First-principles data

According to r2SCAN, Zn₃Mg₂Ba (Cmcm, orthorhombic) has a minimum Zn–Zn interatomic distance of 2.51 angstrom, a first-neighbor distance r(Mg–Zn) of 2.76 angstrom and a first-neighbor distance r(Ba–Zn) of 3.56 angstrom.